Q: What does TM give for CrFePt2 (I-4m2)?
A: The density of electronic states g(E) within roughly 0.2 eV on either side of the Fermi level is 0.795 states/eV per atom, the average Fermi velocity is 2.891 10⁵ m/s, the spin polarisation near the Fermi level is -62.86 % and the highest spin magnetic moment among all atomic sites is 2.876 μ_B.

Task: estimate the LDA result for ScTiW4 (F-43m).
Answer: density of electronic states g(E) within roughly 0.2 eV on either side of the Fermi level 0.678 states/eV per atom

Q: What does r2SCAN give for PdAu2InSb (P3m1) (on the lattice of PdNi2InSb)?
A: The density of electronic states g(E) within roughly 0.2 eV on either side of the Fermi level is 0.252 states/eV per atom.

Task: estimate the LDA result for MgPt2Ni (Cmmm) (+4.5% shear strain between [010] and [100]).
Answer: density of electronic states g(E) within roughly 0.2 eV on either side of the Fermi level 1.015 states/eV per atom, average Fermi velocity 3.447 10⁵ m/s and highest spin magnetic moment among all atomic sites 0.000 μ_B

Q: What does HSE06 give for TiWRuC (P-6m2)?
A: The density of electronic states g(E) within roughly 0.2 eV on either side of the Fermi level is 0.384 states/eV per atom.

Task: estimate the TM result for PtRh2 (Cmcm).
Answer: density of electronic states g(E) within roughly 0.2 eV on either side of the Fermi level 1.891 states/eV per atom

Task: estimate the r2SCAN result for Ru7Rh (Fm-3m).
Answer: density of electronic states g(E) within roughly 0.2 eV on either side of the Fermi level 0.978 states/eV per atom

Q: What does optB86b-vdW give for ZrTiGe2Sb2 (P4mm)?
A: The density of electronic states g(E) within roughly 0.2 eV on either side of the Fermi level is 0.412 states/eV per atom.

Q: What does optB88-vdW give for Nb5Al3 (Cmmm) (fixed Nb5In3 cell)?
A: The density of electronic states g(E) within roughly 0.2 eV on either side of the Fermi level is 0.736 states/eV per atom.

Task: estimate the r²SCAN-L result for VGaRu2 (P4/mmm).
Answer: density of electronic states g(E) within roughly 0.2 eV on either side of the Fermi level 0.424 states/eV per atom and average Fermi velocity 3.396 10⁵ m/s

Q: What does r2SCAN give for Mg6Al2N (Fm-3m) (fixed Mg6In2N cell)?
A: The density of electronic states g(E) within roughly 0.2 eV on either side of the Fermi level is 0.430 states/eV per atom.

Q: What does LDA give for Rh2Ni3 (Immm) (-0.5% (100) biaxial strain)?
A: The density of electronic states g(E) within roughly 0.2 eV on either side of the Fermi level is 2.080 states/eV per atom and the highest spin magnetic moment among all atomic sites is 0.000 μ_B.